Computed values

formula  space group  system  theory  result
beryllium  P6_3/mmc  +3.6% shear strain between [0001] and [11-20]  SCAN+rVV10  N(E) within ~0.2 eV of EF 0.064 states/eV per atom; Drude plasma energy ħω_p averaged over directions 5.827 eV; orientationally averaged ρλ figure of merit 19.29 10⁻¹⁶ Ω m²; E_strain 5.790 meV atom⁻¹; shear stress τ 6.515 GPa
NiAs-type niobium monosulfide  P6_3/mmc  +2% uniaxial strain along [1-100]  DFT (LDA)  N(E) within ~0.2 eV of EF 0.622 states/eV per atom; average vF 5.333 10⁵ m/s; E_strain 3.415 meV atom⁻¹; uniaxial stress (tension positive) 3.726 GPa